| compound | symmetry | theory | remark | result |
|---|---|---|---|---|
| Ca2Cu3AgSn4 | P-4m2 | r2SCAN | - | states at the Fermi level 0.36 per eV per atom |
| Y$_3$CoTe | P2$_1$/m, #11 | r2SCAN+rVV10 | - | states at Fermi level with spin-orbit coupling 0.53 per eV per atom |
| Mo$_5$Sb$_4$ | I4/m, #87 | r2SCAN | metallic, and in good metals electrons carry most of the heat | bulk over shear modulus 1.97; longitudinal sound speed 4.72 km/s; transverse sound speed 2.60 km/s; mean sound speed 2.90 km/s; Debye temperature 319 K; minimum lattice thermal conductivity 0.75 W/(m K) |
| Mn$_3$Ga$_4$ | C2/m, #12 | r2SCAN | - | nearest neighbours (Mn–Ga) 2.53 Å; nearest neighbours (Mn–Mn) 2.68 Å |